Simulation summary

Formula & Functional & Remark & Result \\
\hline
InP(100)/LiRhO$_{2}$(10$\bar{1}$4) interface & r²SCAN+rVV10 with HSE06 band edges & - & VBO (film − the substrate) 0.58 eV; CBO (film − the substrate) -1.42 eV \\
NbB$_{2}$ contact on InGaP$_{2}$(001) & r²SCAN & - & interface energy 0.96 J m-2 \\
InAlP (68.75% In)–InP heterointerface, pseudomorphic on InP(110) & HSE06 + SOC & - & CBO (second layer − the first layer) -0.276 eV; VBO (first layer − the second layer) -0.052 eV; calculated band gap of the first layer 1.712 eV; calculated band gap of the second layer 1.384 eV \\
SrCO$_{3}$(001)/hexagonal MoTe$_{2}$(0001) interface & r²SCAN+rVV10 with HSE06 band edges & - & VBO (film − the substrate) -1.46 eV; CBO (film − the substrate) 3.73 eV \\
interface between V$_{3}$Ir and HfO$_{2}$ & r²SCAN with HSE06 band edges & a learned potential made the glass; doubtful & p-SBH 3.927 eV \\
I41/amd YSi2(001) on Pm-3n Mo3Ge(100) & r²SCAN+rVV10 & - & work per unit area to separate the interface into two free surfaces 3.67 J m-2; minimum distance across the interface d$_{min}$ 2.44 Å; work function of the film minus that of the substrate 0.42 eV \\
Cu3Au(111) on GeO2(100) (rutile structure) & r²SCAN+rVV10 with HSE06 band edges & - & n-SBH -0.27 eV \\
largely disordered Al3Be on amorphous ZrO2 with 7 O/nm² between them & r²SCAN with HSE06 band edges & a learned potential made the glass; doubtful & p-SBH 4.425 eV \\
Ni(001) in contact with HfSiO$_{4}$(101) (zircon structure) & r²SCAN+rVV10 & - & interlayer distance at the interface 1.99 Å \\
SiZrO$_{4}$ on a MoTe$_{2}$ monolayer substrate & r²SCAN & a learned potential made the glass; this method failed its lab check & dielectric layer mass density 3.390 g/cm3; optical permittivity of the dielectric 2.972 \\
C2/m Ga4GeO8(20-1) on Fdd2 Sr3As4(010) & r²SCAN+rVV10 & - & work per unit area to separate the interface into two free surfaces 1.13 J m-2; minimum distance across the interface d$_{min}$ 2.47 Å; interface dipole potential step ΔV 2.42 eV \\
FeRh(111) grown on Zr(0001) & r²SCAN+rVV10 & - & work per unit area to separate the interface into two free surfaces 4.78 J m-2; minimum distance across the interface d$_{min}$ 2.36 Å; work function of the film minus that of the substrate 0.26 eV \\